- monoclinic PbNpBO$_6$ (space group C2, No. 5): DFT (r2SCAN) nearest-neighbour bond length d(B–O) 1.47 Å, nearest-neighbour bond length d(Np–O) 1.80 Å, nearest-neighbour bond length d(Pb–O) 2.46 Å
- Se3S2 (space group Cc): r²SCAN+rVV10 nearest-neighbour bond length d(Se–S) 2.13 Å
- orthorhombic NH$_4$CuPO$_4$·H$_2$O (space group Pmn2$_1$, No. 31): r²SCAN+rVV10 nearest-neighbour bond length d(H–O) 0.98 Å, nearest-neighbour bond length d(N–H) 1.03 Å, nearest-neighbour bond length d(P–O) 1.54 Å, nearest-neighbour bond length d(Cu–O) 1.92 Å
- trigonal Cs$_3$BaCa$_2$Cl$_9$ (cesium barium calcium chloride) (space group P-3m1, No. 164): r²SCAN+rVV10 nearest-neighbour bond length d(Ca–Cl) 2.67 Å, nearest-neighbour bond length d(Ba–Cl) 2.96 Å, nearest-neighbour bond length d(Cs–Cl) 3.78 Å
- triclinic C$_{18}$H$_{24}$Cl$_2$N$_4$O$_2$ (space group P-1, No. 2): r²SCAN+rVV10 nearest-neighbour bond length d(H–O) 0.98 Å, nearest-neighbour bond length d(H–N) 1.03 Å, nearest-neighbour bond length d(C–H) 1.08 Å, nearest-neighbour bond length d(C–N) 1.33 Å, nearest-neighbour bond length d(H–Cl) 2.13 Å
- ErMn2Si2 (space group I4/mmm): DFT (r2SCAN) nearest-neighbour bond length d(Mn–Si) 2.38 Å, nearest-neighbour bond length d(Er–Si) 2.99 Å
- monoclinic Cu$_3$Mn(PO$_4$)$_4$ (space group Pm, No. 6): r²SCAN+U nearest-neighbour bond length d(P–O) 1.50 Å, nearest-neighbour bond length d(Cu–O) 1.86 Å, nearest-neighbour bond length d(Mn–O) 1.87 Å
- UCs$_2$Br$_6$Cl (space group R-3, rhombohedral): r²SCAN+U nearest-neighbour bond length d(U–Br) 2.70 Å, nearest-neighbour bond length d(Cs–Cl) 3.23 Å
- rhombohedral La-Au-Al compound La$_2$Au$_6$Al$_3$ (space group R-3c, No. 167): DFT (r2SCAN) nearest-neighbour bond length d(Au–Al) 2.58 Å, nearest-neighbour bond length d(La–Au) 3.25 Å
- tetragonal Sc-V-Rh-Ga compound ScVRh$_4$Ga$_2$ (space group P4/mmm, No. 123): DFT (r2SCAN) nearest-neighbour bond length d(Rh–Ga) 2.62 Å, nearest-neighbour bond length d(V–Rh) 2.62 Å, nearest-neighbour bond length d(Sc–Rh) 2.67 Å
- tetragonal Ce$_2$Sb (cerium antimonide) (space group I4/mmm, No. 139): r²SCAN+rVV10 nearest-neighbour spacing d(Ce–Ce) 3.17 Å, nearest-neighbour bond length d(Ce–Sb) 3.27 Å
- Mg6NbGa12 (space group R-3): DFT (r2SCAN) nearest-neighbour spacing d(Ga–Ga) 2.80 Å, nearest-neighbour bond length d(Mg–Ga) 2.82 Å, nearest-neighbour bond length d(Nb–Ga) 2.83 Å
- monoclinic Zr-Pt-Zn compound ZrPtZn$_{11}$ (space group C2/m, No. 12): DFT (r2SCAN) nearest-neighbour spacing d(Zn–Zn) 2.52 Å, nearest-neighbour bond length d(Pt–Zn) 2.54 Å, nearest-neighbour bond length d(Zr–Zn) 3.05 Å
- Mo2Ga2Al7 (space group C2/m): DFT (r2SCAN) nearest-neighbour bond length d(Ga–Al) 2.58 Å, nearest-neighbour bond length d(Mo–Al) 2.59 Å
- monoclinic C$_{18}$H$_{16}$N$_4$O (space group C2/c, No. 15): r²SCAN+rVV10 nearest-neighbour bond length d(H–O) 0.98 Å, nearest-neighbour bond length d(C–H) 1.08 Å, nearest-neighbour bond length d(C–N) 1.32 Å, nearest-neighbour spacing d(C–C) 1.37 Å
- cubic V-W-Cr compound VWCr$_2$ (space group Fm-3m, No. 225): DFT (r2SCAN) nearest-neighbour bond length d(V–Cr) 2.58 Å, nearest-neighbour bond length d(W–Cr) 2.58 Å
- tetragonal PuIr$_2$Si$_2$ (plutonium iridium silicide) (space group P4/nmm, No. 129): DFT (r2SCAN) nearest-neighbour bond length d(Ir–Si) 2.39 Å, nearest-neighbour bond length d(Pu–Ir) 3.14 Å
- tetragonal Sr$_2$Ag$_3$Al$_4$Si (strontium silver aluminum silicide) (space group P-4m2, No. 115): DFT (r2SCAN) nearest-neighbour bond length d(Ag–Al) 2.63 Å, nearest-neighbour bond length d(Al–Si) 2.63 Å, nearest-neighbour bond length d(Sr–Ag) 3.35 Å
- monoclinic LaMoON$_2$ (space group P2$_1$/c, No. 14): DFT (r2SCAN) nearest-neighbour bond length d(Mo–N) 1.91 Å, nearest-neighbour bond length d(Mo–O) 2.14 Å, nearest-neighbour bond length d(La–O) 2.42 Å
- orthorhombic Ag-In-Ga-Sn compound AgInGaSn (space group Pmm2, No. 25): DFT (r2SCAN) nearest-neighbour bond length d(Ag–Ga) 2.79 Å, nearest-neighbour bond length d(Ga–Sn) 2.91 Å, nearest-neighbour bond length d(Ag–In) 3.02 Å
- orthorhombic Nb-Pd compound Nb$_2$Pd (space group Fmmm, No. 69): DFT (r2SCAN) nearest-neighbour bond length d(Nb–Pd) 2.78 Å
- orthorhombic La-Pt-Al compound LaPt$_5$Al$_2$ (space group Immm, No. 71): DFT (r2SCAN) nearest-neighbour bond length d(Pt–Al) 2.41 Å, nearest-neighbour bond length d(La–Pt) 3.26 Å
- orthorhombic Mg-Ag-Zn compound MgAg$_3$Zn$_2$ (space group Cmmm, No. 65): DFT (r2SCAN) nearest-neighbour bond length d(Ag–Zn) 2.70 Å, nearest-neighbour bond length d(Mg–Ag) 2.77 Å
- rhombohedral YFeF$_6$ (yttrium iron fluoride) (space group R-3, No. 148): r²SCAN+U nearest-neighbour bond length d(Fe–F) 1.94 Å, nearest-neighbour bond length d(Y–F) 2.18 Å
- trigonal ordered BiSeI$_{0.5}$Br$_{0.5}$ (space group P3m1, No. 156): r²SCAN+rVV10 nearest-neighbour bond length d(Bi–Se) 2.84 Å, nearest-neighbour bond length d(Bi–Br) 3.07 Å, nearest-neighbour bond length d(Bi–I) 3.24 Å
- NaCd(BF4)F2 (space group C2): DFT (r2SCAN) nearest-neighbour bond length d(B–F) 1.38 Å, nearest-neighbour bond length d(Cd–F) 2.20 Å, nearest-neighbour bond length d(Na–F) 2.27 Å
- Ag2FeTeO6 (space group R-3): r²SCAN+U nearest-neighbour bond length d(Te–O) 1.93 Å, nearest-neighbour bond length d(Fe–O) 2.04 Å, nearest-neighbour bond length d(Ag–O) 2.27 Å
- tetragonal LaAcBiN (lanthanum actinium bismuth nitride) (space group P4/nmm, No. 129): r²SCAN+rVV10 nearest-neighbour bond length d(Ac–N) 2.40 Å, nearest-neighbour bond length d(La–N) 2.56 Å, nearest-neighbour bond length d(Ac–Bi) 3.46 Å
- hexagonal YHfCoAs$_2$ (yttrium hafnium cobalt arsenide) (space group P6$_3$mc, No. 186): DFT (r2SCAN) nearest-neighbour bond length d(Co–As) 2.42 Å, nearest-neighbour bond length d(Hf–Co) 2.57 Å, nearest-neighbour bond length d(Y–As) 2.90 Å
- monoclinic CuInHfTe$_3$ (copper indium hafnium telluride) (space group P2$_1$/m, No. 11): r²SCAN+rVV10 nearest-neighbour bond length d(Cu–Te) 2.60 Å, nearest-neighbour bond length d(Hf–Te) 2.79 Å, nearest-neighbour bond length d(In–Te) 3.30 Å
- monoclinic Mn$_2$P$_5$O$_{15}$ (space group P2/c, No. 13): r²SCAN+U nearest-neighbour bond length d(P–O) 1.48 Å, nearest-neighbour bond length d(Mn–O) 1.97 Å
- tetragonal Fe-Rh-Cu compound Fe$_2$RhCu (space group P4/mmm, No. 123): DFT (r2SCAN) nearest-neighbour spacing d(Fe–Fe) 2.60 Å, nearest-neighbour bond length d(Rh–Cu) 2.60 Å